Computed values

compound	system	method	remark	result
otherwise H-terminated Si(110)	reaction Si3H8(g) → Si2H5* + SiH3* (dissociative adsorption) at two bonded surface atoms (bare Si and bare Si), 1.25 nm² cell	transition-state theory on HSE06-D3(BJ)//r²SCAN+rVV10 with a CCSD(T) cluster correction	r2SCAN+rVV10 missed its lab check on barriers; a lower path may exist	lg(k/s⁻¹), adsorbed state → TS, at 800 °C 9.8; lg(k/s⁻¹), adsorbed state → TS, at 1000 °C 10.2
initially bare TiN(100), then modified (N replaced by 2 O: 8.4 per nm²)	recoil ejection of O from the surface, kick along the outward normal to the O atom, which has 2 O-Ti bonds to the surface and is outermost, 0.71 nm² cell at 0 K	DFT (r2SCAN)	not checked against measurements	energy cost of removing a neutral oxygen atom with all atomic positions fixed 9.27 eV
Ru atom occupying an Ni site in amorphous Ni60Nb40	mean over sites	RPBE on r²SCAN geometries	the same calculation in r2SCAN missed its lab check; a learned potential made the glass; only 2 sites gave a value; sites were chosen for an easy hop of the host's atom	activation energy of the vacancy hop relative to that of Ni itself (difference in barriers minus vacancy binding) -0.10 eV
H3PO4-facilitated splitting of the Si–N linkage of Si(NH2)F2-NHSiH3 (a molecular model of silicon nitride) by water in aqueous media	3 further explicit waters, etchant at 1 mol/L, associative path	ωB97M-V/SMD//B3LYP-D4	this method missed its lab check	Int3 adduct free energy vs. free reactants (25 °C) -50.8 kJ/mol; ΔG for forming the fourth intermediate, an adduct, from the isolated reactants at 25 °C -60.1 kJ/mol; Gibbs free energy of the fifth transition state (Si–O bond cleavage) relative to the separated reactants at 25 °C 1.7 kJ/mol; ΔG of the fifth intermediate (adduct) vs. separated reactants at 25 °C -27.8 kJ/mol; Gibbs energy of the sixth transition state relative to the separated reactants (Si-O forms, 25 °C) 0.6 kJ/mol; free energy of the sixth intermediate, an adduct, with respect to the isolated reactants at 25 °C -47.6 kJ/mol